DFT results

orthorhombic MgSiN2(100) surface (Pna21), 5.3 Å thick film
functional: DFT-PBE
electron affinity (EA): 2.52 eV

Hf2ZrS5Se (Cm)
functional: PET-OMat-S+D3(BJ) (machine-learned potential)
remark: without LO-TO splitting
highest Γ-point phonon frequency: 331 cm⁻¹